{"formula": "calcium yttrium selenide CaY2Se4", "sg": "No. 74", "case": "(110) slab, 11.6 Å thick film", "xc": "HSEsol+SOC", "remark": "doubtful: it includes the strain energy of another functional's geometry", "surface energy [J/m²]": 0.4}
{"formula": "ZrTiCoPd intermetallic", "sg": "No. 99", "case": "(110) slab, 4.2 Å thick film", "xc": "PET-OMat-S (machine-learned potential)", "surface energy [J/m²]": 1.4}
{"formula": "LaIn3Bi2", "sg": "C2/c", "case": "(001) surface, 4.6 Å film", "xc": "WC", "remark": "doubtful: it includes the strain energy of another functional's geometry", "surface energy [J/m²]": 0.6}
{"formula": "Sc2ZnGa intermetallic", "sg": "No. 225", "case": "(110) slab, 4.7 Å thick film", "xc": "GGA-PBEsol", "surface energy [J/m²]": 1.5}